DFT results

Ni₃Fe (P4/mmm)
functional: r2SCAN meta-GGA
density of states within about 0.2 eV of the Fermi level: 0.993 states/eV per atom
mean Fermi velocity: 3.159 10⁵ m/s
spin polarisation near the Fermi level: -70.26 %
largest spin moment on one atom: 2.968 μB
experiment: Ni3Fe (phase not stated): ordered moment 2.91 μB (for Fe)

Ag₃Al (001) (C2/c), 9.4 Å slab
functional: r2SCAN meta-GGA
remark: doubtful
density of states within about 0.2 eV of the Fermi level: 0.298 states/eV per atom

HfNbS₂Te₂ (P2/m), sheet, 2 ML
functional: r2SCAN+D3(BJ)
density of states within about 0.2 eV of the Fermi level: 0.546 states/eV per atom

NbRuP (Pnma), (001) surface, 7.1 Å film
functional: HSE06 hybrid DFT
density of states within about 0.2 eV of the Fermi level: 0.437 states/eV per atom

Sc₄Bi₂O (100) (I4/mmm), 4.3 Å slab
functional: HSE06 hybrid DFT
density of states within about 0.2 eV of the Fermi level: 0.680 states/eV per atom

WSTe (001) (F4̄3m), 15.2 Å slab
functional: r2SCAN meta-GGA
density of states within about 0.2 eV of the Fermi level: 0.667 states/eV per atom

Mg₃Ir₂CuIn₃ (P6̄2m)
functional: HSE06 hybrid DFT
remark: doubtful
density of states within about 0.2 eV of the Fermi level: 0.367 states/eV per atom

Zr₂MoB₆ (101̄0) (P6/mmm), 18.6 Å slab
functional: HSE06 hybrid DFT
density of states within about 0.2 eV of the Fermi level: 0.237 states/eV per atom

Fr2WOCl5 (I4mm), (100) surface, 14.3 Å film
functional: DFT (PBEsol)
remark: doubtful: the cell isn't fully relaxed
density of states within about 0.2 eV of the Fermi level: 0.511 states/eV per atom

W₅Ir₄Ni (P4/mmm)
functional: BEEF-vdW
density of states within about 0.2 eV of the Fermi level: 0.565 states/eV per atom

BaAg₂Al (101̄0) (P6₃/mmc), 11.9 Å slab
functional: v2-sregTM
density of states within about 0.2 eV of the Fermi level: 0.656 states/eV per atom

Ba₂NiGe (112̄0) (R3m), 4.3 Å slab
functional: r2SCAN meta-GGA
density of states within about 0.2 eV of the Fermi level: 1.118 states/eV per atom

NiAgCu₃ (112̄0) (R3m), 5.2 Å slab
functional: DFT (PBEsol)
density of states within about 0.2 eV of the Fermi level: 0.742 states/eV per atom
spin polarisation near the Fermi level: -38.61 %
largest spin moment on one atom: 0.500 μB

CaMgZn₂Al (I4̄m2)
functional: DFT-LDA
density of states within about 0.2 eV of the Fermi level: 0.519 states/eV per atom

Hf2NbMoC4 (R3m), (11-20) surface, 8.0 Å film
functional: DFT (PBEsol)
density of states within about 0.2 eV of the Fermi level: 0.383 states/eV per atom

RhPtPd₄ (001) (C2/m), 8.4 Å slab
functional: HSE12
density of states within about 0.2 eV of the Fermi level: 0.678 states/eV per atom

Hf6VAs2 (P-62m), (10-10) surface, 19.1 Å film
functional: r2SCAN meta-GGA
density of states within about 0.2 eV of the Fermi level: 0.826 states/eV per atom

MnP-type PtGe (Pnma), (110) surface, 4.7 Å film
functional: r2SCAN+SOC
density of states within about 0.2 eV of the Fermi level: 0.376 states/eV per atom

HfTaNb (112̄0) (P3m1), 4.7 Å slab
functional: HSE06 hybrid DFT
density of states within about 0.2 eV of the Fermi level: 0.930 states/eV per atom

Sc3RuGa2Al3 (P-62m), (10-10) surface, 11.4 Å film
functional: HSE06 hybrid DFT
density of states within about 0.2 eV of the Fermi level: 0.471 states/eV per atom

Ta₂W₄Mo (Cm)
functional: r2SCAN+SOC
density of states within about 0.2 eV of the Fermi level: 0.369 states/eV per atom

Cu₂Ni₃Ge₂ (0001) (R3̄m), 12.3 Å slab
functional: r2SCAN meta-GGA
density of states within about 0.2 eV of the Fermi level: 0.404 states/eV per atom

TiFe₂Rh (110) (F4̄3m), 8.3 Å slab
functional: r2SCAN meta-GGA
remark: doubtful
density of states within about 0.2 eV of the Fermi level: 0.685 states/eV per atom
spin polarisation near the Fermi level: -25.33 %
largest spin moment on one atom: 3.120 μB

Sc₃SeS₂ (100) (Immm), 3.7 Å slab
functional: DFT-LDA
density of states within about 0.2 eV of the Fermi level: 0.705 states/eV per atom